Calculated properties

HSE06-D3(BJ)//r²SCAN+rVV10 run on (110) surface of silicon with one F atop every top-layer Si atom, etch step (*Si)SiF3 + Br(g) → *Si• + SiBrF3(g) (Br• breaking the last Si-Si back bond; once the site has reacted with 2 F2), 1.25 nm² cell (remark: this method missed its lab check on barriers; a lower path may exist; semilocal DFT tends to lower or remove radicals' barriers; without the halogen atom's spin-orbit coupling) finished: energy of the transition state relative to the isolated reactants = 0.55 eV
PBE0-D3(BJ) on r²SCAN+rVV10 geometries run on organosilicate glass (SiCOH) with 25% of its bridges as Si-CH2-Si (Si32C16O48H32 model), reaction Si-O + H2S → Si-SH + H-O of one molecule with one Si-O bond, mean over 3 typical bonds (remark: barely checked against measurements; the glass is a bond-switching model; probably about 0.2 eV too low, to judge by coupled cluster on molecules; at some sites the attacked bond doesn't fully break) finished: TS energy (relative to the isolated molecule and bare glass) = 2.19 eV, activation barrier ΔE‡ referenced to the molecule's most stable precursor state at the bond = 2.46 eV
RPBE//r²SCAN+rVV10 run on fluorinated (111) surface of cubic bixbyite Y2O3, 3.1 F atoms/nm², ligand transfer F* + SiHCl(CH3)2 → Cl* + SiHF(CH3)2, which hands Cl to a top Y atom (originally bonded to 3 O and 3 F), 1.94 nm² cell (remark: r2SCAN+rVV10 missed its lab check on barriers) finished: energy of the transition state relative to the isolated reactants = 1.38 eV, reverse barrier height referenced to the adsorbed products = 1.50 eV